{"formula": "SnZrTiWS₈", "sg": "P1̄", "xc": "PBEsol", "ΔH_f [eV atom⁻¹]": -0.95}
{"formula": "InSr₃PO₃", "sg": "P6₃/mmc", "xc": "BLYP+D3(BJ)", "remark": "doubtful: it includes the strain energy of another functional's geometry", "ΔH_f [eV atom⁻¹]": -1.90}
{"formula": "AgPdC₄N₄", "sg": "Cmcm", "xc": "r2SCAN+rVV10", "ΔH_f [eV atom⁻¹]": 0.55}
{"formula": "Pb₃SiGe₄", "sg": "Amm2", "xc": "PBEsol", "ΔH_f [eV atom⁻¹]": 0.29}
{"formula": "ZnNa₃F₆", "sg": "C2/m", "xc": "PET-MAD-S 1.6 (machine-learned potential)", "ΔH_f [eV atom⁻¹]": -2.58}
{"formula": "AlNiCuHf", "sg": "P6₃mc", "xc": "AM05", "ΔH_f [eV atom⁻¹]": -0.49}
{"formula": "GaAl₂B₂P₅", "sg": "Cm", "xc": "MS1", "ΔH_f [eV atom⁻¹]": -0.42}
{"formula": "CoRu₃Nb₂", "sg": "R3̄m", "xc": "r2SCAN-L", "remark": "doubtful: it includes the strain energy of another functional's geometry", "ΔH_f [eV atom⁻¹]": -0.05}
{"formula": "ZnThN2", "sg": "Pmmn", "xc": "rVV10+SOC", "ΔH_f [eV atom⁻¹]": -0.94}
{"formula": "MgRb₂CsCl₅", "sg": "Immm", "xc": "PBEsol", "ΔH_f [eV atom⁻¹]": -2.02}
{"formula": "ordered Ba₀.₂₅Ca₀.₇₅O", "sg": "Cmmm", "xc": "HSE06", "ΔH_f [eV atom⁻¹]": -2.78}
{"formula": "K₂SCl₆", "sg": "Fm3̄m", "xc": "WC", "ΔH_f [eV atom⁻¹]": -1.07}